Calculated properties

Q: What does GAM give for YSc6N7 in #71?
A: The energy of formation is -1.23 eV/atom.

Q: What does LDA give for ordered In0.8Al0.2N in #119 (remark: doubtful: it includes the strain energy of another functional's geometry)?
A: The energy of formation is -0.47 eV/atom.